Simulation summary

We ran r2SCAN on r2SCAN+rVV10 geometries on reacted SiH3Cl (split into ClSi (on Ir) and 3 × H (on Ir)) on clean Ir(111) (coverage 0.98 per nm²) (remark: other products may be lower) and found that its work function with the adsorbate present is 5.14 eV.

We ran r2SCAN on r2SCAN+rVV10 geometries on intact adsorbed Mo(NMe2)4 on clean Ru(0001) (coverage 0.99 per nm²) and found that its work function with the adsorbate present is 3.08 eV.

We ran r2SCAN on r2SCAN+rVV10 geometries on reacted trisilylamine (split into H7NSi3 (on Co and Si), H (on Co) and H (on Co and Si)) on clean CoSi2(111) surface with Si–Co–Si trilayer termination (coverage 0.91 per nm²) (remark: other products may be lower) and found that its work function with the adsorbate present is 4.57 eV.

When the adsorbed product of the step MoOCl4 → MoOCl3* + Cl* on clean W(110) (coverage 0.88 per nm²) is calculated with r2SCAN on r2SCAN+rVV10 geometries (remark: not fully relaxed in its magnetic state; the product may have lower forms), the work function with the adsorbate present is 4.57 eV.

When intact adsorbed Si2Cl6 on clean RuAl(110) surface (coverage 1.00 per nm²) is calculated with r2SCAN on r2SCAN+rVV10 geometries (remark: at best metastable, as a reacted form is lower), the work function with the adsorbate present is 3.92 eV.

When intact adsorbed imidazole on bare Mo(110) (coverage 0.89 per nm²) is calculated with r2SCAN on r2SCAN+rVV10 geometries, the work function with the adsorbate present is 3.82 eV.

When reacted AlH3(NEtMe2) (split into C4H13AlN (on Cu) and H (on Cu)) on clean Cu(111) (coverage 1.14 per nm²) is calculated with r2SCAN on r2SCAN+rVV10 geometries (remark: other products may be lower), the work function with the adsorbate present is 3.01 eV.